First-principles data

Formula	Space group	Case	Functional	Remark	Surface formation energy [J m-2]
Ba2SrS3	P-3m1	(10-10) surface, 3.8 Å film	DFT (LDA)	doubtful: it includes the strain energy of another functional's geometry	0.83
Ag2PdY3(11-20) surface	No. 164	film thickness 5.0 Å	HSEsol	doubtful: it includes the strain energy of another functional's geometry	1.07
La2OSe2(100) surface	No. 36	film thickness 8.3 Å	DFT (PBEsol)	-	0.87
Cu2PdY3(101) surface	No. 123	film thickness 9.8 Å	SCAN+rVV10	doubtful: it includes the strain energy of another functional's geometry	1.57
beta-Cl3CrRb(110) surface	-	film thickness 12.0 Å	DFT (r2SCAN)	not the ground state	0.10
O4PtSn(110) surface	No. 109	film thickness 11.6 Å	DFT (r2SCAN)	-	1.76
La2MgMnO6(11-20) surface	No. 148	film thickness 11.0 Å	DFT (PBEsol)	-	1.22
Pb2SSe2Sn(100) surface	No. 44	film thickness 6.3 Å	N12	doubtful: it includes the strain energy of another functional's geometry	0.43
AlAs3BGa(010) surface	No. 8	film thickness 7.5 Å	DFT (PBEsol)	-	0.74
Co5TaV2(100) surface	No. 139	film thickness 3.6 Å	MACE-MPA-0 (machine-learned potential)	-	2.46
AgCu2Y3(110) surface	No. 123	film thickness 7.4 Å	DFT (PBEsol)	-	1.20
CrHfP(001) surface	No. 62	film thickness 3.7 Å	DFT (r2SCAN)	doubtful: it includes the strain energy of another functional's geometry	2.35
Ag2In3(100) surface	No. 12	film thickness 13.5 Å	HISS	doubtful: it includes the strain energy of another functional's geometry	0.44
NiAlS2	I-42d	(110) surface, 7.3 Å film	MACE-MPA-0 (machine-learned potential)	-	0.44
zinc orthosilicate(100) surface	No. 121	film thickness 4.7 Å	hybrid DFT (HSE06)	doubtful: it includes the strain energy of another functional's geometry	0.91
F3Li2Rb(100) surface	No. 71	film thickness 7.7 Å	r2SCAN+SOC	-	0.48
calcium metavanadate(001) surface	No. 15	film thickness 11.1 Å	HSE12	doubtful: it includes the strain energy of another functional's geometry	0.59
Ag8Sc(110) surface	No. 139	film thickness 12.2 Å	hybrid DFT (HSE06)	doubtful: it includes the strain energy of another functional's geometry	0.77
Ba2CaO6Se(110) surface	No. 225	film thickness 11.5 Å	SevenNet-l3i5 (machine-learned potential)	-	1.05
Ta5W(110) surface	No. 123	film thickness 9.2 Å	r2SCAN+SOC	doubtful: it includes the strain energy of another functional's geometry	2.69
InScZr4(010) surface	No. 65	film thickness 7.1 Å	DFT (r2SCAN)	-	1.99
YScPd2Ga2	P-3m1	(11-20) surface, 4.4 Å film	WC	doubtful: it includes the strain energy of another functional's geometry	1.59
nickel monotelluride(100) surface	No. 87	film thickness 13.6 Å	DFT (PBEsol)	-	0.72
C2S(001) surface	No. 15	film thickness 14.9 Å	hybrid DFT (HSE06)	-	0.71